First-principles data

## BaCu2GeS3Se (space group P1, triclinic), (100) plane strained biaxially by -2%
r2SCAN results
largest S–ligand distance in the first coordination shell: 2.586 Å
relative change in the (100) interplanar spacing: 1.736 %

## VS (space group Pnma, orthorhombic)
PBEsol results
largest S–ligand distance in the first coordination shell: 2.469 Å